{"compound": "CsVOBrCl₃", "space_group": "P1", "method": "r2SCAN meta-GGA", "remark": "doubtful", "average high-frequency dielectric constant": 3.269, "n∞ (orientational average)": 1.808}
{"compound": "Ir₅ZnAl₄", "space_group": "P4/mmm", "method": "GGA-PBEsol", "atomic volume [Å3/atom]": 13.3}
{"compound": "Cs₂KZrOH₅", "space_group": "I4mm", "system": "uniaxial [100] strain of +0.5%", "method": "MACE-MPA-0 (machine-learned potential)", "atomic volume [Å3/atom]": 21.2}
{"compound": "PtIn2", "space_group": "Fm-3m", "system": "+1.5% uniaxial strain along [110]", "method": "HSE06 hybrid DFT", "computed VBM–CBM gap [eV]": 0.00}